First-principles data

At the r2SCAN+rVV10 level, the reaction Si-CH3 + CH3OH → Si-OCH3 + CH4 of one molecule with one Si-CH3 bond in organosilicate glass (SiCOH) in porous form (methyl:Si = 2:3, cell formula Si$_{27}$C$_{18}$O$_{45}$H$_{54}$) (scission of a representative 1.84 Å bond, with 3 O and 1 C around the attacked silicon and 3 H and 1 Si around the leaving carbon, whose other bonds lie 109°, 111° and 112° from it) (remark: the glass is a bond-switching model) shows a calculated supercell bandgap at the Γ point prior to insertion of the molecule of 6.22 eV, a calculated Γ-point band gap of the supercell in the pre-reaction complex of 5.13 eV, a calculated gamma-point energy gap of the simulation cell at the TS geometry of 5.45 eV and a calculated zone-centre energy gap of the cell at the product geometry of 6.06 eV.